DFT (PBEsol) predicts that Gd1 O5 Pb1 V2 [P4/mmm] (remark: doubtful) has a calculated density of 8.457 g/cc, a mean nearest-neighbor separation of 2.079 angstrom, a length of lattice vector a of 3.832 angstrom, a cell parameter along the c axis of 7.306 angstrom and a ⟨d⟩ from the Gd site to its 8 NNs of 2.443 angstrom.
GW (G0W0 from PBE) gives Ge3 S1 Se3 Sn1 [Pm] (uniaxially strained by +3.6% along [010]) a calculated E_g of 1.0 eV.
GW (G0W0 from PBE) gives Al2PAs [P3m1] (+1.5% biaxial strain in the (0001) plane) a calculated E_g of 2.1 eV.
PET-OMat-S (machine-learned potential) gives WCrB8 [C2/m] an atomic volume of 8 Å^3/atom.